Al<sub>3</sub>In<sub>2</sub>P<sub>4</sub>Sb (Cm, #8), neutral Al<sub>P</sub> (next to 1 Al and 3 In), pure-element reservoirs, 30-atom supercell; HSE (remark: doubtful: it includes the strain energy of another functional's geometry); E<sub>f</sub>: 3.53 eV